{"compound": "HfZrO₄", "space_group": "Pc", "system": "O interstitial, net spin 0 μB at charge +2 and 1 μB at charge +1, in a metastable form at charge +1", "method": "HISS", "remark": "a lower electronic state was found; one charge is never the lowest (negative U); the host also self-traps holes; such values missed their lab check", "vertical photoionization energy (hole release from charge +2) [eV]": 6.19}